1. amorphous SiO₂ with 4.1×10¹⁴ OH/cm², reaction O-H* + MoCp2H2 → O-MoH(C5H5)2* + H2 (MoCp2H2 = bis(cyclopentadienyl)dihydridomolybdenum) at a full inhibitor layer of (dimethylamino)trimethylsilane (bound by SiMe3(NMe2) + H* → SiC3H9* + C2H7N; 2.8 per nm²), 1.45 nm² cell, gas at 10 Pa: transition-state theory on HSE06-D3(BJ)//r2SCAN+rVV10 (remark: not checked against measurements; from a constrained structure, not a true saddle; one patch of a glass that a learned potential made; the slab has a lower form; with estimated vibrations) log10 of the site-normalized net reaction rate in s⁻¹ at 150 °C, with competing channels neglected -39.2, log10 of the site-normalized net reaction rate in s⁻¹ at 250 °C, with competing channels neglected -31.8, log10 of the site-normalized net reaction rate in s⁻¹ at 350 °C, with competing channels neglected -26.7
2. a-Si₃N₄ with 4.3 NH₂/nm² and 4.3 NH/nm², reaction CHO2* + H2O → HCOOH + OH* at a full inhibitor layer of HCOOH (bound by HCOOH + NH2* → CHO2* + NH3; 4.3 per nm²), 1.16 nm² cell, gas at 10 Pa: transition-state theory on HSE06-D3(BJ)//r2SCAN+rVV10 (remark: r2SCAN+rVV10 missed its lab check on layers' densities and losses; its edge-sharing tetrahedra may be unusually reactive; one patch of a glass that a learned potential made; the loss may only thin the layer; the slab has a lower form) log10 of the site-normalized net reaction rate in s⁻¹ at 150 °C, with competing channels neglected -3.8, log10 of the site-normalized net reaction rate in s⁻¹ at 250 °C, with competing channels neglected -3.1, log10 of the site-normalized net reaction rate in s⁻¹ at 350 °C, with competing channels neglected -2.6, log10 of the site-normalized net reaction rate in s⁻¹ at 450 °C, with competing channels neglected -2.2
3. clean (0001) facet of Ru, reaction [C4H7O2]* + HfCl4 → Cl* + [C4H7O2]HfCl3* at a full inhibitor layer of butanoic acid (bound by nPrCOOH → C4H7O2* + ½ H2; 6.3 per nm²), 1.57 nm² cell, gas at 10 Pa: transition-state theory on rev-vdW-DF2//r2SCAN+rVV10 (remark: not checked against measurements; from a constrained structure, not a true saddle; the final products' energy is unknown; with estimated vibrations) log10 of the site-normalized net reaction rate in s⁻¹ at 150 °C, with competing channels neglected -48.3, log10 of the site-normalized net reaction rate in s⁻¹ at 250 °C, with competing channels neglected -39.2, log10 of the site-normalized net reaction rate in s⁻¹ at 350 °C, with competing channels neglected -33.0
4. clean (110) facet of Mo, reaction Hf(NMe2)4 → Hf(NMe2)3* + NMe2* (Hf(NMe2)4 = tetrakis(dimethylamido)hafnium) at a full inhibitor layer of ethanol (bound by EtOH → C2H5O* + ½ H2; 5.9 per nm²), less one molecule per cell,, 1.54 nm² cell, gas at 10 Pa: transition-state theory on r2SCAN+rVV10 (remark: not checked against measurements; a product has no bond to the surface, and might desorb; the inhibitors move aside, over an unknown barrier; the product can fall back, so it assumes a further step that takes 1 s; the reference layer relaxed to a lower form; with estimated vibrations) log10 of the site-normalized net reaction rate in s⁻¹ at 150 °C, with competing channels neglected -31.9, log10 of the site-normalized net reaction rate in s⁻¹ at 250 °C, with competing channels neglected -29.5, log10 of the site-normalized net reaction rate in s⁻¹ at 350 °C, with competing channels neglected -27.8
5. clean (110) facet of W, reaction [C3H7O]* + Mo(CO)6 → [C3H7O]Mo(CO)5* + CO at a full inhibitor layer of isopropanol (bound by iPrOH → C3H7O* + ½ H2; 4.0 per nm²), 1.48 nm² cell, gas at 10 Pa: transition-state theory on r2SCAN+rVV10 (remark: not checked against measurements; from a constrained structure, not a true saddle; the top may be a constrained point on the way into the layer; with estimated vibrations) log10 of the site-normalized net reaction rate in s⁻¹ at 150 °C, with competing channels neglected -15.5, log10 of the site-normalized net reaction rate in s⁻¹ at 250 °C, with competing channels neglected -13.0, log10 of the site-normalized net reaction rate in s⁻¹ at 350 °C, with competing channels neglected -11.2
6. amorphous Al₂O₃ with 7.2×10¹⁴ OH/cm², reaction [CH3S]* + Mo(CO)6 → [CH3S]Mo(CO)5* + CO at a full inhibitor layer of methanethiol (bound by MeSH + OH* → CH3S* + H2O; 4.5 per nm²), less one molecule per cell,, 1.11 nm² cell, gas at 10 Pa: transition-state theory on r2SCAN+rVV10 (remark: not checked against measurements; an unconfirmed saddle; one patch of a glass that a learned potential made; the slab has a lower form; with estimated vibrations) log10 of the site-normalized net reaction rate in s⁻¹ at 150 °C, with competing channels neglected -5.3, log10 of the site-normalized net reaction rate in s⁻¹ at 250 °C, with competing channels neglected -4.4, log10 of the site-normalized net reaction rate in s⁻¹ at 350 °C, with competing channels neglected -3.7
7. clean (111) facet of Cu, reaction AlH3(NMe3) → AlH2(NMe3)* + H* (AlH3(NMe3) = trihydrido(trimethylamine)aluminium), 0.88 nm² cell, gas at 10 Pa: transition-state theory on rev-vdW-DF2//r2SCAN+rVV10 (remark: this method missed its lab check on sticking probabilities; assumes that the H is carried off; no saddle was found) log10 of the site-normalized net reaction rate in s⁻¹ at 150 °C, with competing channels neglected 4.4, log10 of the site-normalized net reaction rate in s⁻¹ at 250 °C, with competing channels neglected 4.4, log10 of the site-normalized net reaction rate in s⁻¹ at 350 °C, with competing channels neglected 4.3, log10 of the site-normalized net reaction rate in s⁻¹ at 450 °C, with competing channels neglected 4.3
8. amorphous HfO2 with 6.7 OH per nm², reaction O-H* + HfCl4 → O-HfCl3* + HCl at a full inhibitor layer of bis(dimethylamino)dimethylsilane (bound by SiMe2(NMe2)2 + H* → SiC4H12N* + C2H7N; 1.7 per nm²), less one molecule per cell,, 1.19 nm² cell, gas at 10 Pa: transition-state theory on rev-vdW-DF2//r2SCAN+rVV10 (remark: not checked against measurements; from a constrained structure, not a true saddle; one patch of a glass that a learned potential made; the true top may be higher; with estimated vibrations) log10 of the site-normalized net reaction rate in s⁻¹ at 150 °C, with competing channels neglected 3.9, log10 of the site-normalized net reaction rate in s⁻¹ at 250 °C, with competing channels neglected 4.1, log10 of the site-normalized net reaction rate in s⁻¹ at 350 °C, with competing channels neglected 4.1
9. AlN(0001), with NH2 on three in four of the top Al atoms and NH3 on the rest, reaction Mo(C6H6)2 → Mo(C6H6)* + C6H6, 1.00 nm² cell, gas at 10 Pa: transition-state theory on rev-vdW-DF2//r2SCAN+rVV10 (remark: this method missed its lab check on sticking probabilities; a lower path may exist; a structure isn't fully relaxed; an upper limit; from a constrained structure, not a true saddle; the polar slab has an unscreened field; with estimated vibrations) log10 of the site-normalized net reaction rate in s⁻¹ at 150 °C, with competing channels neglected -19.5, log10 of the site-normalized net reaction rate in s⁻¹ at 250 °C, with competing channels neglected -15.9, log10 of the site-normalized net reaction rate in s⁻¹ at 350 °C, with competing channels neglected -13.3, log10 of the site-normalized net reaction rate in s⁻¹ at 450 °C, with competing channels neglected -11.5
10. bare TiN(100), reaction MoOCl4 → MoOCl3* + Cl* at a full inhibitor layer of ethanol (bound by EtOH → C2H5O* + ½ H2; 6.7 per nm²), 1.78 nm² cell, gas at 10 Pa: transition-state theory on r2SCAN+rVV10 (remark: not checked against measurements; a product has no bond to the surface, and might desorb; each molecule is taken to wait as the bound ion; the adsorbed precursor is ionized, so this holds only at about one per cell; the product can fall back, so it assumes a further step that takes 1 s; with estimated vibrations) log10 of the site-normalized net reaction rate in s⁻¹ at 250 °C, with competing channels neglected -2.5, log10 of the site-normalized net reaction rate in s⁻¹ at 400 °C, with competing channels neglected -2.8, log10 of the site-normalized net reaction rate in s⁻¹ at 550 °C, with competing channels neglected -4.7